r2SCAN+rVV10 predicts that the reaction GeH3C4H9(g) → GeH2C4H9* + H* (dissociative adsorption) at neighbouring atoms of two dimers in one row (bare Si and bare Si) on bare Si(001) slab with 2×1 surface periodicity (A_cell = 2.36 nm²) has an outward dipole moment of the cell at the transition state relative to the unreacted surface of 0.48 e Å, a q_Hirshfeld(reacting Ge) at the TS of 0.30 e and a q_Hirshfeld(reacting H) at the TS of -0.07 e.